r²SCAN gives Ta₄GeC₂P [P6̄m2] a phonon contribution to the basal-plane electrical resistivity at room temperature of 22.45 μΩ·cm, a c-axis resistivity due to electron-phonon scattering at room temperature of 20.42 μΩ·cm, an electron-phonon coupling parameter of 0.379 and an electron mean free path (EMFP) at room temperature of 8.868 nm. r²SCAN gives CaLaAl2Si2 [P-3m1] a phonon contribution to the basal-plane electrical resistivity at room temperature of 48.76 μΩ·cm, a c-axis resistivity due to electron-phonon scattering at room temperature of 86.96 μΩ·cm, an electron-phonon coupling parameter of 0.676 and an electron mean free path (EMFP) at room temperature of 4.274 nm. GGA-PBEsol gives TiPd [P4/nmm] a phonon contribution to the basal-plane electrical resistivity at room temperature of 18.93 μΩ·cm, a c-axis resistivity due to electron-phonon scattering at room temperature of 32.18 μΩ·cm, an electron-phonon coupling parameter of 0.375 and an electron mean free path (EMFP) at room temperature of 5.402 nm. r²SCAN predicts that Ti₂NP [P6₃/mmc] has a phonon contribution to the basal-plane electrical resistivity at room temperature of 21.64 μΩ·cm, a c-axis resistivity due to electron-phonon scattering at room temperature of 21.19 μΩ·cm, an electron-phonon coupling parameter of 0.148 and an electron mean free path (EMFP) at room temperature of 14.92 nm. r²SCAN predicts that CuRh₂Nb [P4/mmm] (in the unit cell of ZrRh₂Cu) has a phonon contribution to the basal-plane electrical resistivity at room temperature of 14.73 μΩ·cm, a c-axis resistivity due to electron-phonon scattering at room temperature of 17.27 μΩ·cm, an electron-phonon coupling parameter of 0.203 and an electron mean free path (EMFP) at room temperature of 16.84 nm. GGA-PBEsol predicts that V₂WTaC₄ [P3m1] (remark: doubtful) has a phonon contribution to the basal-plane electrical resistivity at room temperature of 52.92 μΩ·cm, a c-axis resistivity due to electron-phonon scattering at room temperature of 259.7 μΩ·cm, an electron-phonon coupling parameter of 1.204 and an electron mean free path (EMFP) at room temperature of 1.421 nm. r²SCAN gives AlMoNb₄ [P4/mmm] a phonon contribution to the basal-plane electrical resistivity at room temperature of 18.25 μΩ·cm, a c-axis resistivity due to electron-phonon scattering at room temperature of 45.86 μΩ·cm, an electron-phonon coupling parameter of 0.444 and an electron mean free path (EMFP) at room temperature of 6.494 nm. r²SCAN gives Ti2InN [R-3m] a phonon contribution to the basal-plane electrical resistivity at room temperature of 42.33 μΩ·cm, a c-axis resistivity due to electron-phonon scattering at room temperature of 38.60 μΩ·cm, an electron-phonon coupling parameter of 0.643 and an electron mean free path (EMFP) at room temperature of 5.669 nm.